With DFT (r2SCAN), we obtain for an In atom (bonded to 5 O at 2.07 to 2.29 Å) in a-In–Ga–Zn–O with cation ratio In:Ga:Zn = 3:1:1 (defect-free, quenched sample 8) (remark: such values missed their lab check, which had only other elements; a learned potential made the glass) a ¹¹⁵In NMR quadrupolar coupling parameter C_Q of -179 MHz and an asymmetry parameter η of the electric field gradient tensor of 0.81. With DFT (PBEsol), we obtain for the band of the antisymmetric Zn-O stretch of O bonded to four Zn (8 modes per cell) on fluorinated wurtzite ZnO(10-10), with 11.9 F per nm² (1.3 nm² cell) (remark: such values missed their lab check in r2SCAN+rVV10) a harmonic vibrational frequency (intensity-weighted average) of 504 cm-1. With r2SCAN+rVV10, we obtain for the reaction Si-O + HBr → Si-Br + H-O of one molecule with one Si-O bond in amorphous MgSiO3 (at one 1.66 Å bond picked for a low transition state and for a low product, with the attacked Si bonded to 4 O, and the leaving O to 1 Si and 2 Mg at angles of 93° and 115° to the bond) (remark: a learned potential made the glass; other bonds change too; the molecule splits at another bond first; the attacked bond doesn't fully break; counted from a lower form of the glass) a zero-point contribution to the energy of reaction (referenced to the isolated molecule and pristine glass) of 0.16 eV. Calculations on the gas-phase protolysis Ru(CH3)Cp(CO)2 + CH3OH → Ru(CH3O)Cp(CO)2 + CH4 with r2SCAN-D4//ωB97X-D3(BJ) (remark: the same calculation in ωB97M-V missed its lab check on activation energies) yield a H(TS) − ΣH(isolated starting reactants) at 298 K for step 1 of 2 on the singlet path of 142.5 kJ mol⁻¹. With harmonic transition-state theory on optB88-vdW//rev-vdW-DF2, we obtain for the surface reaction CH3OH_ads → CH3_ads + OH_ads on Ru(0001) with an O precoverage of 11.8 × 10¹⁴ atoms/cm² (1.02 nm² cell) (remark: the same calculation in rev-vdW-DF2 missed its lab check on clean surfaces' barriers; the barrier may be too high, as the path starts above the reactants' lowest state) a 200 °C forward rate constant, log10(k/s⁻¹) of -9.5, a 300 °C forward rate constant, log10(k/s⁻¹) of -5.5, a 400 °C forward rate constant, log10(k/s⁻¹) of -2.7, a log10 of the reverse rate constant in s⁻¹ at 300 °C, per site at unit coverages of -1.7 and a log10 γ (reaction probability per gas-phase collision with the surface, no blocking by the layer, 300 °C) of -15.5. With optB88-vdW on rev-vdW-DF2 geometries, we obtain for an ordered monolayer of the phosphonic acid C2H7O3P (R-PO(OH)2 → RPO3H* + ½ H2, R = ethyl) on bare Cu(111) surface (5.21 molecules per nm², 2 per cell) (remark: this kind of calculation missed its lab check; such changes were mostly too negative; noisy by about 0.05 eV) a Φ_coated − Φ_uncoated of -1.06 eV. With RPBE//rev-vdW-DF2, we obtain for the reaction CH* → C* + H* on Al/Cu-terminated η2-CuAl(001) (axes b < c < a) (remark: not checked against measurements) a reaction energy with each species adsorbed separately of 0.84 eV. Calculations on Ti randomly substituted for Al in titanium trialuminide (Al3Ti) (I4/mmm) (D022 structure, 3.1 per 100 lattice sites, or 4% of the Al sites, begun with parallel moments) with DFT (PBEsol) (remark: relaxed without spin) yield a shortest Ti–Ti distance of 2.70 Å, a shortest Ti–Al distance of 2.66 Å and a shortest Al–Al distance of 2.68 Å.